{"compound": "ScInSb2S6", "space_group": "R3m, #160", "system": "(0001)-plane biaxial strain: -1.5%", "method": "r2SCAN+rVV10", "remark": "without LO-TO splitting", "highest optical phonon frequency at Γ [1/cm]": 352}
{"compound": "Sr2Ir2AlSi", "space_group": "P4mm, #99", "system": "(001)-plane biaxial strain: -1.5%", "method": "DFT-r2SCAN", "lowest zone-centre optic mode frequency (negative when imaginary) [1/cm]": 102.9}
{"compound": "Pb3SnO6", "space_group": "R-3, #148", "system": "under 3 GPa pressure", "method": "DFT-PBEsol", "lowest zone-centre optic mode frequency (negative when imaginary) [1/cm]": 63.82}
{"compound": "Nb5In", "space_group": "P4/mmm", "system": "+3.6% biaxial strain in the (001) plane, other dimensions held", "method": "DFT-r2SCAN", "remark": "without LO-TO splitting", "highest optical phonon frequency at Γ [1/cm]": 204}
{"compound": "Y2Cu2GeSn", "space_group": "P3m1, #156", "method": "rMS-RPBEl", "average volume per atom [Å3/atom]": 20.2}
{"compound": "Ti2VAg", "space_group": "P42/mmc", "method": "PET-MAD-S 1.6 (machine-learned potential)", "Voigt–Reuss–Hill shear modulus [GPa]": 52.04, "Hill-averaged Young's modulus [GPa]": 137.8, "elastic tensor component C11 [GPa]": 222.1, "elastic tensor component C12 [GPa]": 77.85, "elastic tensor component C13 [GPa]": 82.11, "elastic tensor component C33 [GPa]": 246.4}
{"compound": "KTl2InBr4", "space_group": "P2/m, #10", "system": "(100)-plane biaxial strain: -1.6%", "method": "DFT-PBEsol", "remark": "without LO-TO splitting", "highest optical phonon frequency at Γ [1/cm]": 122}
{"compound": "PtN2O2", "space_group": "R-3m, #166", "system": "(0001)-plane biaxial strain: +4.5%", "method": "rev-vdW-DF2", "strain energy [meV/atom]": 37.05, "direction-averaged in-plane stress σ_ip (positive for tension) [GPa]": 9.361}
{"compound": "HfVW2", "space_group": "F-43m, #216", "method": "DFT-PBEsol", "remark": "doubtful: two programs disagree under PBEsol", "EPC constant λ": 0.585}
{"compound": "Sr2ScTaO6", "space_group": "P4/mmm, #123", "method": "DFT-PBEsol", "lowest zone-centre optic mode frequency (negative when imaginary) [1/cm]": -138.3, "average electronic part of the relative permittivity": 4.801, "directionally averaged long-wavelength refractive index": 2.191, "optical birefringence (extraordinary minus ordinary)": 0.017}
{"compound": "HfPdGe", "space_group": "P-6m2, #187", "method": "PET-OMat-S (machine-learned potential)", "remark": "without LO-TO splitting", "highest optical phonon frequency at Γ [1/cm]": 234}
{"compound": "LiTi2As3", "space_group": "P-4m2", "method": "DFT-PBEsol", "N(E) within ~0.2 eV of E_F [states/eV per atom]": 0.504, "Voigt–Reuss–Hill shear modulus [GPa]": 45.07, "Hill-averaged Young's modulus [GPa]": 118.6, "elastic tensor component C11 [GPa]": 173.9, "elastic tensor component C12 [GPa]": 86.02, "elastic tensor component C13 [GPa]": 68.51}